Simulation summary

We ran PBEsol on W₂S₃ (P2₁/m) and found that its formation energy is -0.62 eV atom⁻¹. When HfMn4As2 (P42/mnm) is calculated with PBEsol, the formation energy is -0.43 eV atom⁻¹.